crystal & method & remark & result \\
\hline
I-42d MgGeP2(101) on P63/mmc BN(0001) & r²SCAN+rVV10 & - & ideal work of separation 0.355 J/m2; closest atomic contact across the interface 2.66 Å; dipole-induced potential shift at the interface 0.980 eV \\
R-3m SrCN2(01-12) on R-3m AgScO2(0001) & r²SCAN+rVV10 & - & ideal work of separation 1.00 J/m2; closest atomic contact across the interface 2.14 Å; dipole-induced potential shift at the interface -0.460 eV \\
monoclinic Zn$_{3}$Mo$_{2}$O$_{9}$ (10-2)/rhombohedral Al$_{2}$O$_{3}$ (01-12) interface, coincidence cell 2 & r²SCAN+rVV10 with HSE06 band edges & - & valence band offset E$_{v}$(Zn$_{3}$Mo$_{2}$O$_{9}$) − E$_{v}$(Al$_{2}$O$_{3}$) 0.413 eV; conduction band offset E$_{c}$(Zn$_{3}$Mo$_{2}$O$_{9}$) − E$_{c}$(Al$_{2}$O$_{3}$) -3.38 eV \\
cubic LaSe (100)/chalcopyrite MgGeAs$_{2}$ (101) interface, coincidence cell 3 & r²SCAN+rVV10 with HSE06 band edges & this method failed a lab check: a barrier's change between two metals on one substrate & electron barrier height 0.339 eV; hole barrier height 1.17 eV \\
rhombohedral KPrS$_{2}$ (0001) covered by wurtzite-stannite Cu$_{2}$ZnSiS$_{4}$ (010) & r²SCAN+rVV10 & - & ideal work of separation 0.192 J/m2; closest atomic contact across the interface 3.20 Å; dipole-induced potential shift at the interface 0.668 eV \\
Pmn21 TaIrTe4(001) on Pna21 CdP2(100) & r²SCAN+rVV10 & this method failed a lab check: work of separation & ideal work of separation 0.399 J/m2 \\
bilayer with WTeS on top of PtSeS & r²SCAN+rVV10 with HSE06 band edges & this method failed a lab check: barrier for holes & valence band offset E$_{v}$(PtSeS) − E$_{v}$(WTeS) -0.675 eV \\
InTi on amorphous HfO2 & r2SCAN meta-GGA & a learned potential made the glass & Φ$_{m}$ of the separated electrode 3.67 eV; unrelaxed W$_{ad}$ 1.81 J/m2 \\
Ir(001) on VN(001) (rock salt structure) & r²SCAN+rVV10 & - & ideal work of separation 3.23 J/m2; adhesion energy W$_{ad}$ (capped at twice the metal's surface energy) 3.23 J/m2; equilibrium wetting angle θ$_{eq}$ 95.3 deg; interlayer distance at the interface 1.88 Å \\
Fm-3m KF(100) on Fm-3m RbCl(100) & r²SCAN+rVV10 & - & ideal work of separation 0.224 J/m2; closest atomic contact across the interface 2.96 Å; dipole-induced potential shift at the interface -0.151 eV \\
Fm-3m TiN(100) on Pn-3m Ag2O(100) & r²SCAN+rVV10 & - & closest atomic contact across the interface 1.73 Å \\
stack with a mixed oxide of molybdenum (75%) and titanium (25%) between amorphous SiO$_{2}$ and amorphous HfO$_{2}$ & r2SCAN meta-GGA & a learned potential made the glass & added thickness 4.05 Å; formation energy E$_{f}$ per cation (crystalline oxide reference) -0.056 eV \\
rhombohedral RbHoS$_{2}$ (10-14) covered by cubic PbSe (110) & r²SCAN+rVV10 & - & ideal work of separation 0.472 J/m2; closest atomic contact across the interface 2.93 Å; dipole-induced potential shift at the interface 0.689 eV \\
junction between ZnCdSe (12.5% Zn) and Zn$_{0.3125}$Cd$_{0.6875}$S$_{0.5625}$Se$_{0.1875}$Te$_{0.25}$ on MgSe(001) & HSE06+SOC & - & conduction band offset E$_{c}$(Zn$_{0.3125}$Cd$_{0.6875}$S$_{0.5625}$Se$_{0.1875}$Te$_{0.25}$) − E$_{c}$(Zn$_{0.125}$Cd$_{0.875}$Se) 0.252 eV; valence band offset E$_{v}$(Zn$_{0.125}$Cd$_{0.875}$Se) − E$_{v}$(Zn$_{0.3125}$Cd$_{0.6875}$S$_{0.5625}$Se$_{0.1875}$Te$_{0.25}$) -0.113 eV; calculated band gap E$_{g}$ of Zn$_{0.125}$Cd$_{0.875}$Se 1.42 eV; calculated band gap E$_{g}$ of Zn$_{0.3125}$Cd$_{0.6875}$S$_{0.5625}$Se$_{0.1875}$Te$_{0.25}$ 1.56 eV \\
I4/m Ta4N5(100) on P6/mmm NbB2(0001) & r²SCAN+rVV10 & - & ideal work of separation 3.75 J/m2; closest atomic contact across the interface 2.08 Å; ΔΦ (Ta$_{4}$N$_{5}$ relative to NbB$_{2}$) -1.09 eV \\
Sn in Al at 400 K & r2SCAN meta-GGA & - & free energy of solute segregation to grain boundaries -0.669 eV; lowest site segregation energy ΔE$_{seg}$ -0.892 eV; volume misfit of the solute atom 11.1 Å^3 \\